Computed values

crystal, space group, system, method, result
YLuN2, "P-3m1, #164", biaxially strained by +1.2% in the (0001) plane, HSE, unit-cell edge length a 3.452 Å; lattice constant c 16.63 Å; crystallographic density Dx 8.476 g/cm3; mean nearest-neighbor separation 2.425 Å; d_min(Y–first shell) 2.438 Å; longest Y–neighbour distance in the first coordination sphere 2.440 Å
ordered LiSn1.5Ge0.5Te3, "C2/m, #12", -, r²SCAN, unit-cell edge length a 18.75 Å; lattice parameter b 4.278 Å; lattice constant c 8.647 Å; crystallographic density Dx 5.950 g/cm3; mean nearest-neighbor separation 2.982 Å; β angle of the conventional unit cell 103.5 degrees